| Compound | Symmetry | Method | Result | experiment |
|---|---|---|---|---|
| Hf5Ge4 | Pnma | revTPSS | density 12.01 g/cm³; states at Fermi level 0.41 per eV per atom | - |
| InZr3N2 | P63/mmc | r²SCAN+rVV10 | density 7.44 g/cm³; energy above competing phases 25 meV/atom; cohesive energy 6.53 eV/atom; states at Fermi level 0.48 per eV per atom | - |
| Zr2AlC MAX phase | - | r²SCAN | density 5.29 g/cm³; energy above competing phases 47 meV/atom; cohesive energy 6.39 eV/atom; states at Fermi level 0.29 per eV per atom | density = 5.3 g/cm³ (theoretical density from lattice parameters) |
| high-temperature hexagonal barium monoaluminate | - | r²SCAN | density 4.07 g/cm³; energy above competing phases -20 meV/atom; cohesive energy 6.26 eV/atom | BaAl2O4 (P63): density = 3.99 g/cm³ |